1. KNiCrF6 (space group Imma): r2SCAN maximum magnetic moment on an individual atom 2.37 μ_B, magnetization 0.09 T, energy of the lowest non-ferromagnetic order relative to the ferromagnetic state -12 meV per magnetic atom
2. Mn4Ca5O10 (space group #5): r²SCAN+U (remark: the magnetic order is undecided) maximum magnetic moment on an individual atom 4.14 μ_B, magnetization 0.87 T, energy of the lowest non-ferromagnetic order relative to the ferromagnetic state 0.6 meV per magnetic atom
3. NiSr2SbO6 (space group #87): r²SCAN+U maximum magnetic moment on an individual atom 1.15 μ_B, magnetization 0.10 T, energy of the lowest non-ferromagnetic order relative to the ferromagnetic state 10 meV per magnetic atom
4. Co3Ni3O8 (space group #25): r²SCAN+U maximum magnetic moment on an individual atom 2.87 μ_B, magnetization 0.08 T, spin polarization ratio at the Fermi energy (absolute value) 100 %, energy of the lowest non-ferromagnetic order relative to the ferromagnetic state -75.5 meV per magnetic atom
5. MnCdI4 (space group #12): r²SCAN+U+rVV10 maximum magnetic moment on an individual atom 4.64 μ_B, magnetization 0.00 T, energy of the lowest non-ferromagnetic order relative to the ferromagnetic state -1 meV per magnetic atom
6. Y2Co15Cu2 (space group R-3m): r2SCAN maximum magnetic moment on an individual atom 1.91 μ_B, magnetization 1.22 T, spin polarization ratio at the Fermi energy (absolute value) 55 %
7. Ti3KCl6 (space group #148): r²SCAN+rVV10 (remark: the magnetic order is undecided) maximum magnetic moment on an individual atom 1.51 μ_B, magnetization 0.00 T
8. NpLi2Si2 (space group #139): PBE maximum magnetic moment on an individual atom 3.55 μ_B, magnetization 0.53 T, spin polarization ratio at the Fermi energy (absolute value) 63 %, energy of the lowest non-ferromagnetic order relative to the ferromagnetic state 3 meV per magnetic atom